When Y₄PdAg₂Ga (#166) is calculated with r²SCAN+rVV10, the density of states within about 0.4 eV of the Fermi level is 0.601 states/eV per atom.
When the neutral La vacancy in LaIrRhSnP (#129) (cell size N_atoms = 30) is calculated with PBEsol, the density of states within about 0.4 eV of the Fermi level is 0.499 states/eV per atom.
When YbPd₅ (#191) is calculated with PBEsol (remark: doubtful: two programs disagree under PBEsol), the density of states within about 0.4 eV of the Fermi level is 0.804 states/eV per atom.
When substitutional Co on the Ni site (site 1 of 4) in Mn₂Fe₅Ni₇ (#123) (14.3% Co-doped) is calculated with PBEsol+SOC, the density of states within about 0.4 eV of the Fermi level is 1.065 states/eV per atom, the net spin moment of the cell is 17.89 μB, the largest spin moment on one atom is 2.517 μB and the largest orbital moment on one atom, in size is 0.054 μB.
We ran PBEsol on the neutral Sb vacancy in Cs₄Rb₂SbBi (#187) (cell size N_atoms = 32) and found that its density of states within about 0.4 eV of the Fermi level is 0.407 states/eV per atom.
We ran HSE06 on substitutional Cr on the Co site in cubic Laves phase TiCo₂ (6.25% Cr-doped) and found that its density of states within about 0.4 eV of the Fermi level is 0.814 states/eV per atom.
When substitutional Ge on the Ga site in La₂Ag₃GaAl₄ (#115) (substituted fraction x = 1/4) is calculated with LDA, the density of states within about 0.4 eV of the Fermi level is 0.459 states/eV per atom.
When Ca₃Hf₂TaN₆ (#12) is calculated with PBEsol, the density of states within about 0.4 eV of the Fermi level is 0.151 states/eV per atom, the shear modulus (Hill average) is 146.4 GPa, the Young's modulus (Hill average) is 349.7 GPa, the Poisson's ratio (Hill average) is 0.194, the longitudinal speed of sound in a polycrystal is 6.823 km/s and the transverse speed of sound in a polycrystal is 4.202 km/s.